Simulation summary

* porous organosilica glass (SiCOH) with Me/Si = 2/3 (simulation cell: Si₂₇C₁₈O₄₅H₅₄), one CO molecule, most stable location in one simulation box, center-to-nearest-atom distance in undisturbed glass: 2.65 Å, shortest contact: O···H 2.78 Å: r2SCAN+rVV10 (remark: not checked against measurements; the glass is a bond-switching model) incorporation energy relative to the isolated gas species (negative if bound) -0.22 eV, zero-point correction to the dissolution energy 0.02 eV
* gas-phase oxygen transfer Pt(CH3)2(cod) + N2O → PtO(CH3)2(cod) + N2, cod: 1,5-cyclooctadiene: r2SCAN-D4//ωB97X-D3(BJ) (remark: the same calculation in ωB97M-V missed its lab check on activation energies) ΔH‡ (298 K, singlet path, vs. separated reactants) 182.7 kJ/mol
* BH₃* → BH₂* + H* on Rh(111) precovered with 4.0 Cl/nm², 1.01 nm² of surface per periodic cell: harmonic transition-state theory on r2SCAN+rVV10//rev-vdW-DF2 (remark: the same calculation in rev-vdW-DF2 missed its lab check on clean surfaces' barriers; any barrier to entering the layer is left out; the slab's lower magnetic state isn't used) log10 of the reactive sticking probability at 300 °C, assuming no blocking by the layer 0.0
* an interstitial O2 molecule in amorphous In-Ga-Zn oxide (In:Ga:Zn = 1:1:4), at a site beside a void where it rests at charge 0 as a triplet O2 molecule, with O bonded to Zn at 2.44 Å, and O bonded to no metal: HISS (remark: a learned potential made the glass; not checked against measurements, and a related check on crystals missed; one site in one model) defect correlation energy U_eff 0.72 eV